Computed values

r²SCAN gives La₂AlP₃ (C2/c) a V_zz at the Al nucleus of 1.41 ×10²¹ V/m², an Al quadrupolar asymmetry parameter η_Q of 0.37, a magnitude of the Al quadrupole coupling constant of 5.01 MHz and a highest Al NQR frequency of 1.46 MHz.
r²SCAN gives Han purple (BaCuSi₂O₆) (I4/mmm) a V_zz at the Ba nucleus of 6.16 ×10²¹ V/m², a Ba quadrupolar asymmetry parameter η_Q of 0.00, a magnitude of the Ba quadrupole coupling constant of 35.2 MHz, a highest Ba NQR frequency of 17.6 MHz, a V_zz at the Cu nucleus of -2.73 ×10²¹ V/m² and a Cu quadrupolar asymmetry parameter η_Q of 0.00.
r²SCAN+rVV10 predicts that Ga2SnCl8 (C2/m) has a V_zz at the Ga nucleus of -4.88 ×10²¹ V/m², a Ga quadrupolar asymmetry parameter η_Q of 0.09, a magnitude of the Ga quadrupole coupling constant of 20.2 MHz, a highest Ga NQR frequency of 10.1 MHz, a V_zz at the Sn nucleus of -5.02 ×10²¹ V/m² and a Sn quadrupolar asymmetry parameter η_Q of 0.83.
r²SCAN gives TmMgGa (P6̄2m) a V_zz at the Mg nucleus of 0.32 ×10²¹ V/m², a Mg quadrupolar asymmetry parameter η_Q of 0.90, a magnitude of the Mg quadrupole coupling constant of 1.54 MHz and a highest Mg NQR frequency of 0.414 MHz.
r²SCAN+U predicts that SrMnO₃ (C2/m) has a V_zz at the Sr nucleus of 4.62 ×10²¹ V/m², a Sr quadrupolar asymmetry parameter η_Q of 0.34, a magnitude of the Sr quadrupole coupling constant of 34.1 MHz and a highest Sr NQR frequency of 5.63 MHz.
r²SCAN predicts that Zr₂NiIr₃Si₄ (P4̄m2) has a V_zz at the Zr nucleus of 6.57 ×10²¹ V/m², a Zr quadrupolar asymmetry parameter η_Q of 0.07, a magnitude of the Zr quadrupole coupling constant of 28.0 MHz, a highest Zr NQR frequency of 8.38 MHz, a V_zz at the Ni nucleus of -2.38 ×10²¹ V/m² and a Ni quadrupolar asymmetry parameter η_Q of 0.00.
r²SCAN predicts that Hf₄Co₅Zn (P4/mmm) has a V_zz at the Zn nucleus of -1.81 ×10²¹ V/m², a Zn quadrupolar asymmetry parameter η_Q of 0.00, a magnitude of the Zn quadrupole coupling constant of 5.33 MHz and a highest Zn NQR frequency of 1.60 MHz.
r²SCAN+rVV10 predicts that KCuZrCl6 (P-31c) has a V_zz at the Cl nucleus of -4.69 ×10²¹ V/m², a Cl quadrupolar asymmetry parameter η_Q of 0.89, a magnitude of the Cl quadrupole coupling constant of 9.26 MHz and a highest Cl NQR frequency of 5.20 MHz.
r²SCAN predicts that RaTi(BO₃)₂ (R3̄m) has a V_zz at the Ra nucleus of 16.7 ×10²¹ V/m², a Ra quadrupolar asymmetry parameter η_Q of 0.00, a V_zz at the Ti nucleus of 1.16 ×10²¹ V/m², a Ti quadrupolar asymmetry parameter η_Q of 0.00, a magnitude of the Ti quadrupole coupling constant of 6.91 MHz and a highest Ti NQR frequency of 1.48 MHz.
r²SCAN+rVV10 gives C₈H₇Cl₂N₃S (P1̄) a V_zz at the S nucleus of 21.3 ×10²¹ V/m², a S quadrupolar asymmetry parameter η_Q of 0.46, a magnitude of the S quadrupole coupling constant of 35.8 MHz and a highest S NQR frequency of 18.5 MHz.
r²SCAN predicts that Ni₆SnSb (P4/mmm) has a V_zz at the Sn nucleus of -0.17 ×10²¹ V/m², a Sn quadrupolar asymmetry parameter η_Q of 0.00, a V_zz at the Sb nucleus of 0.51 ×10²¹ V/m², a Sb quadrupolar asymmetry parameter η_Q of 0.00, a magnitude of the Sb quadrupole coupling constant of 6.66 MHz and a highest Sb NQR frequency of 2.00 MHz.
r²SCAN+U predicts that Sr₂CrF₈ (C2/m) has a V_zz at the Sr nucleus of 6.94 ×10²¹ V/m², a Sr quadrupolar asymmetry parameter η_Q of 0.23, a magnitude of the Sr quadrupole coupling constant of 51.2 MHz, a highest Sr NQR frequency of 8.50 MHz, a V_zz at the Cr nucleus of -8.16 ×10²¹ V/m² and a Cr quadrupolar asymmetry parameter η_Q of 0.82.
r²SCAN predicts that La₃Rh₃Te₄ (I4̄3d) has a V_zz at the La nucleus of 6.25 ×10²¹ V/m², a La quadrupolar asymmetry parameter η_Q of 0.00, a magnitude of the La quadrupole coupling constant of 31.1 MHz, a highest La NQR frequency of 6.67 MHz, a V_zz at the Rh nucleus of -1.16 ×10²¹ V/m² and a Rh quadrupolar asymmetry parameter η_Q of 0.00.
r²SCAN+rVV10 gives C7H17Cl3NOTa (P-1) a V_zz at the N nucleus of 4.68 ×10²¹ V/m², a N quadrupolar asymmetry parameter η_Q of 0.64, a magnitude of the N quadrupole coupling constant of 2.31 MHz, a highest N NQR frequency of 2.11 MHz, a V_zz at the Ta nucleus of -23.4 ×10²¹ V/m² and a Ta quadrupolar asymmetry parameter η_Q of 0.91.
r²SCAN+rVV10 predicts that NaTl₂AlBr₆ (P3̄m1) has a V_zz at the Al nucleus of -0.068 ×10²¹ V/m², an Al quadrupolar asymmetry parameter η_Q of 0.00, a magnitude of the Al quadrupole coupling constant of 0.240 MHz, a highest Al NQR frequency of 0.072 MHz, a V_zz at the Br nucleus of 18.3 ×10²¹ V/m² and a Br quadrupolar asymmetry parameter η_Q of 0.28.
r²SCAN gives La₃In₄Ge (I4/mcm) a V_zz at the In nucleus of 6.18 ×10²¹ V/m², an In quadrupolar asymmetry parameter η_Q of 0.60, a magnitude of the In quadrupole coupling constant of 115 MHz, a highest In NQR frequency of 18.7 MHz, a V_zz at the Ge nucleus of 1.08 ×10²¹ V/m² and a Ge quadrupolar asymmetry parameter η_Q of 0.00.
r²SCAN predicts that Hf₃Cr₂Ga₆ (Pmmn) has a V_zz at the Cr nucleus of 3.30 ×10²¹ V/m², a Cr quadrupolar asymmetry parameter η_Q of 0.24, a magnitude of the Cr quadrupole coupling constant of 12.0 MHz and a highest Cr NQR frequency of 6.04 MHz.
r²SCAN+rVV10 predicts that Ca₄SiI₄ (C2/m) has a V_zz at the Si nucleus of 0.67 ×10²¹ V/m² and a Si quadrupolar asymmetry parameter η_Q of 0.62.
r²SCAN predicts that HfZrS (P3m1) has a V_zz at the Hf nucleus of -2.63 ×10²¹ V/m², a Hf quadrupolar asymmetry parameter η_Q of 0.00, a magnitude of the Hf quadrupole coupling constant of 214 MHz, a highest Hf NQR frequency of 46.0 MHz, a V_zz at the Zr nucleus of -1.07 ×10²¹ V/m² and a Zr quadrupolar asymmetry parameter η_Q of 0.00.
r²SCAN predicts that La9Ru4In5 (I4/mmm) has a V_zz at the Ru nucleus of 21.0 ×10²¹ V/m², a Ru quadrupolar asymmetry parameter η_Q of 0.09, a magnitude of the Ru quadrupole coupling constant of 234 MHz and a highest Ru NQR frequency of 70.1 MHz.
r²SCAN+rVV10 gives GeSb₂Te₄ (Pbam) a V_zz at the Ge nucleus of 1.22 ×10²¹ V/m², a Ge quadrupolar asymmetry parameter η_Q of 0.59, a magnitude of the Ge quadrupole coupling constant of 5.80 MHz, a highest Ge NQR frequency of 0.940 MHz, a V_zz at the Sb nucleus of -18.3 ×10²¹ V/m² and a Sb quadrupolar asymmetry parameter η_Q of 0.15.
r²SCAN gives GdIrSi (Pnma) a V_zz at the Gd nucleus of 6.88 ×10²¹ V/m², a Gd quadrupolar asymmetry parameter η_Q of 0.89, a magnitude of the Gd quadrupole coupling constant of 211 MHz, a highest Gd NQR frequency of 119 MHz, a V_zz at the Si nucleus of 1.93 ×10²¹ V/m² and a Si quadrupolar asymmetry parameter η_Q of 0.47.
r²SCAN gives TiAg₉ (C2/m) a V_zz at the Ti nucleus of 2.44 ×10²¹ V/m², a Ti quadrupolar asymmetry parameter η_Q of 0.55, a magnitude of the Ti quadrupole coupling constant of 14.5 MHz and a highest Ti NQR frequency of 3.02 MHz.
r²SCAN gives ordered PdIn₀.₇₅Al₀.₂₅ (P4/mmm) a V_zz at the Al nucleus of 0.62 ×10²¹ V/m², an Al quadrupolar asymmetry parameter η_Q of 0.00, a magnitude of the Al quadrupole coupling constant of 2.21 MHz and a highest Al NQR frequency of 0.664 MHz.
r²SCAN predicts that Li₃Cu₄SnO₈ (C2/m) has a V_zz at the Sn nucleus of -6.15 ×10²¹ V/m² and a Sn quadrupolar asymmetry parameter η_Q of 0.35.
r²SCAN predicts that CsNa₂VO₄ (I4̄2m) has a V_zz at the O nucleus of 1.49 ×10²¹ V/m², an O quadrupolar asymmetry parameter η_Q of 0.84, a magnitude of the O quadrupole coupling constant of 0.923 MHz and a highest O NQR frequency of 0.251 MHz.
r²SCAN+rVV10 gives KAgPo (P4/nmm) a V_zz at the K nucleus of 0.39 ×10²¹ V/m², a K quadrupolar asymmetry parameter η_Q of 0.00, a magnitude of the K quadrupole coupling constant of 0.567 MHz, a highest K NQR frequency of 0.283 MHz, a V_zz at the Ag nucleus of 0.20 ×10²¹ V/m² and an Ag quadrupolar asymmetry parameter η_Q of 0.00.
r²SCAN predicts that ordered Ba₀.₂Ca₀.₈Ag (P4/mmm) has a V_zz at the Ba nucleus of -10.3 ×10²¹ V/m², a Ba quadrupolar asymmetry parameter η_Q of 0.00, a magnitude of the Ba quadrupole coupling constant of 58.9 MHz and a highest Ba NQR frequency of 29.5 MHz.
r²SCAN predicts that LaPdP (I4₁md) has a V_zz at the La nucleus of -4.81 ×10²¹ V/m², a La quadrupolar asymmetry parameter η_Q of 0.15, a magnitude of the La quadrupole coupling constant of 23.9 MHz, a highest La NQR frequency of 5.12 MHz, a V_zz at the P nucleus of -2.78 ×10²¹ V/m² and a P quadrupolar asymmetry parameter η_Q of 0.32.
r²SCAN predicts that SrCaAgGa (Amm2) has a V_zz at the Sr nucleus of 1.73 ×10²¹ V/m², a Sr quadrupolar asymmetry parameter η_Q of 0.68, a magnitude of the Sr quadrupole coupling constant of 12.7 MHz, a highest Sr NQR frequency of 2.04 MHz, a V_zz at the Ca nucleus of 1.61 ×10²¹ V/m² and a Ca quadrupolar asymmetry parameter η_Q of 0.39.
r²SCAN predicts that Ca₉Fe₂N₈ (C2/m) has a V_zz at the Fe nucleus of -3.17 ×10²¹ V/m² and a Fe quadrupolar asymmetry parameter η_Q of 0.34.
r²SCAN+rVV10 gives C₁₈H₁₄N₄OS (P2₁) a V_zz at the O nucleus of -14.6 ×10²¹ V/m², an O quadrupolar asymmetry parameter η_Q of 0.20, a magnitude of the O quadrupole coupling constant of 9.02 MHz, a highest O NQR frequency of 2.69 MHz, a V_zz at the S nucleus of -21.4 ×10²¹ V/m² and a S quadrupolar asymmetry parameter η_Q of 0.69.